At the vdW-DF2 level, CuSbI4 (P2/m) (remark: without LO-TO splitting) shows a highest optical phonon frequency at Γ of 150 cm^-1.